crystal & system & theory & IP [eV] \\
\hline
Bi4SeTe5 & ultrathin sheet, +2.4% uniaxial strain in its plane, at right angles to a shortest lattice vector & PBEsol & 5.39 \\